Crystal  Symmetry  System  Theory  Remark  Electron work function [eV]  lab value
BiSbSeTe2  -  Si substituting for Sb in a sheet, 1 in 4  BLYP+D3  doubtful  4.35  -
TiW3  Cmmm  (010) surface, 4.5 Å film  PBEsol  -  4.69  -
SrNi2Ge2  I4/mmm  (101) surface, 11.5 Å film  r2SCAN+rVV10  -  4.52  -
intermetallic NiPt  P-6m2, No. 187  (11-20) facet, film thickness 5.4 Å  PBEsol  -  5.16  -
AuCu2Sn  Ama2  (100) surface, 4.3 Å film  PBEsol  -  4.60  -
CuO  P42/mmc  (101) surface, 10.1 Å film  PBEsol  -  5.47  CuO (C2/c): work function 5.34 eV (photoemission)
L12 Fe3Ge  -  (111) facet, film thickness 4.1 Å  PBE  -  4.69  -
lead tin oxide PbSn3O8  Cmmm, No. 65  (100) facet, film thickness 3.4 Å  PBEsol  doubtful  6.22  -
TiPS3  R-3, No. 148  2D sheet, 1L  optB86b-vdW  -  4.39  -
barium cobalt arsenide BaCo2As2  I4/mmm, No. 139  (101) facet, film thickness 3.7 Å  WC  -  4.00  -
platinum nickel germanide PtNiGe2  Pmn21, No. 31  (100) facet, film thickness 7.2 Å  PBE  -  4.67  -
VOCl (vanadium(III) oxychloride)  Pmmn, No. 59  2D sheet, 1L  PBE+D3(BJ)  -  5.19  -
intermetallic VAu4  I4/m, No. 87  (110) facet, film thickness 9.2 Å  PBEsol  -  4.91  -
iridium zinc boride Ir2ZnB2  I4/mmm, No. 139  (101) facet, film thickness 11.5 Å  LAK  -  4.49  -
intermetallic AlCu  R-3m, No. 166  (10-10) facet, film thickness 6.4 Å  r2SCAN+D3(BJ)  -  4.33  -
C14 Laves phase Ru2Zr  -  (10-10) facet, film thickness 4.4 Å  PBE  -  3.25  -
NiAs-type molybdenum mononitride  -  (10-10) facet, film thickness 10.0 Å  PBEsol  -  4.24  MoN (phase not stated): work function 5.33 eV (capacitor top electrode material)
intermetallic Fe2PtNi  Pmmm, No. 47  (110) facet, film thickness 6.4 Å  WC  -  5.01  -
intermetallic NiAuSn8  C222, No. 21  (010) facet, film thickness 17.5 Å  LDA  -  4.17  -
LaNiSi  I41md  (110) surface, 7.3 Å film  r2SCAN  -  3.37  -
intermetallic Th2Al  I4/mcm, No. 140  (101) facet, film thickness 11.2 Å  PBEsol  -  3.31  -
Pt2Mo-type Ni2V  Immm, No. 71  (001) facet, film thickness 11.3 Å  PBEsol  -  5.01  -
bulk Janus 3R-MoSSe  -  2D sheet, layer count 4  PBE  doubtful  3.51  -
rock-salt indium nitride  Fm-3m, No. 225  (001) facet, film thickness 14.0 Å  PBEsol  doubtful  4.29  -